a free-standing (010) film of 6 cation layers cut from polar orthorhombic (Pca21) ZrO2, polar axis c, with 2 HCl taken up on each face per 27 Å² cell / one-shot HSE06 on r2SCAN+rVV10 orbitals and geometries (remark: not checked against measurements; sensitive to the arrangement of H) / ionisation energy change ΔIE from the bare film (bulk band-edge reference, two-face average): 1.08 eV